Calculated properties

Formula, Space group, Case, Functional, Highest power factor over relaxation time (300 K) [×10¹⁰ W/(m K² s)], Highest power factor over relaxation time (600 K) [×10¹⁰ W/(m K² s)], Highest power factor over relaxation time (900 K) [×10¹⁰ W/(m K² s)]
defect chalcopyrite CdIn2Te4, I-4, holes, HSE06 + SOC, 5.8, 18, 33